Calculated properties

Q: What does ωB97X-D3(BJ) give for the gas-phase ligand exchange SiH3N(CH3)2 + AlI3 → SiH2IN(CH3)2 + AlHI2?
A: The Si-I distance (new bond, first product) is 2.45 angstrom, the Mayer bond order between the newly bonded Si and I atoms in the first product is 1.09, the charge on Si in the first product from Hirshfeld population analysis is 0.32 e, the distance between the newly bonded Al and H atoms in the second product is 1.57 angstrom, the second-product Mayer bond order for the newly created Al–H bond is 0.96 and the Hirshfeld charge at the Al center of the second product is 0.41 e.

Task: estimate the ωB97X-D3(BJ) result for the transition state of the gas-phase ligand exchange TaI5 + Si2H6 → TaHI4 + SiH3SiH2I (singlet path).
Answer: length of the developing silicon–iodine bond 2.64 angstrom and Mayer bond order of the forming Si-I bond 0.70

Task: estimate the ωB97X-D3(BJ) result for gaseous SiI(OMe) (name: iodo(methoxo)silicon).
Answer: Si–I distance 2.502 angstrom, Si–O distance 1.619 angstrom and angle subtended at Si by I and O 104 °

Q: What does ωB97X-D3(BJ) give for gas-phase abstraction from SiH$_{2}$I$_{2}$ by SiH$_{3}$ to form SiH$_{2}$I and SiH$_{3}$I?
A: The length of the reacting Si–I bond in the first reactant is 2.41 angstrom, the Mayer bond order of the reacting Si-I bond in the first reactant is 1.18 and the first reactant's Hirshfeld charge on silicon is 0.24 e.

Q: What does ωB97X-D3(BJ) give for the complex of MoH(O)$_{2}$I with SiH$_{3}$SiH$_{2}$I formed when MoO$_{2}$I$_{2}$ and Si$_{2}$H$_{6}$ exchange ligands in the gas phase (singlet)?
A: The Si-I internuclear distance for the bond formed in going from reactants to products is 2.48 angstrom and the Si-I MBO (bond formed on reaction) is 0.97.

Task: estimate the ωB97X-D3(BJ) result for the activated complex of the gas-phase reaction in which Si$_{2}$H$_{6}$ silylates SiH$_{2}$I$_{2}$ to yield SiH$_{3}$SiH$_{2}$I and SiH$_{3}$I (singlet path).
Answer: breaking silicon–iodine bond distance 2.75 angstrom, breaking-bond Si-I MBO 0.61, interatomic distance of the Si–Si bond undergoing cleavage 2.50 angstrom, Mayer bond order (MBO) of the Si–Si bond being broken 0.51, Si···Si distance (forming bond) 2.52 angstrom and Mayer bond order of the nascent Si–Si bond 0.54